Simulation summary

La2AsTe [R3m], Br substituting for Te, 1 in 13 | PET-MAD-S 1.6 (machine-learned potential) | ΔE_sub: 0.1 eV
CsMnTe2 [P-1], Pb substituting for Mn, 1 in 8 | GGA-PBEsol | ΔE_sub: 0.7 eV
ZrNbSnS6 [P3m1], Se replacing S (Se_S) (site 5 of 6), on 1 of 24 sublattice sites | HSE06+D3(BJ) (remark: doubtful: it includes the strain energy of another functional's geometry) | ΔE_sub: 0.4 eV
LaIr2SnSb [Cmme], Ga substituting for Sn, 1 in 6 | GGA-PBEsol | ΔE_sub: -0.1 eV
Ni2Ge [P63/mmc], Mn replacing Ge (Mn_Ge), on 1 of 12 sublattice sites | r²SCAN+rVV10 (remark: doubtful: it includes the strain energy of another functional's geometry) | ΔE_sub: 0.4 eV
HfWTi2O8 [P-4m2], Nb substituting for W, 1 in 4 | r²SCAN (remark: doubtful) | ΔE_sub: -3.0 eV
K2CaCdSb2 [P-4m2], Bi replacing Cd (Bi_Cd), on 1 of 4 sublattice sites | r²SCAN+D4 | ΔE_sub: 1.4 eV
Zn2SeTe [P-4m2], Cl substituting for Se, 1 in 8 | MACE-MPA-0+D3(BJ) (machine-learned potential) | ΔE_sub: 0.0 eV